Calculated properties

compound  system  functional  remark  result
a free-standing (111) film of 3 cation layers cut from monoclinic (P21/c) ZrO2  with 4 H2O taken up on each face per 49 Å² cell  r2SCAN+rVV10  not checked against measurements  mean bond length in cation layer 1 (counted from the surface, mean of both faces) 2.143 Å; mean bond length in cation layer 2 (counted from the surface, mean of both faces) 2.138 Å
free-standing HfO2 slab (parent phase: polar orthorhombic Pca21, orientation: (101), cation layers: 8)  polar c axis, NH2⁻ groups added to the positive face and H⁺ ions to the negative face, 1 of each per 36 Å² surface cell  r2SCAN+rVV10  not checked against measurements  mean bond length in cation layer 1 (counted from the polarization's positive face) 2.077 Å; mean bond length in cation layer 2 (counted from the polarization's positive face) 2.153 Å; mean bond length in cation layer 3 (counted from the polarization's positive face) 2.137 Å; mean bond length in cation layer 4 (counted from the polarization's positive face) 2.132 Å; mean bond length in cation layer 5 (counted from the polarization's positive face) 2.132 Å; mean bond length in cation layer 6 (counted from the polarization's positive face) 2.130 Å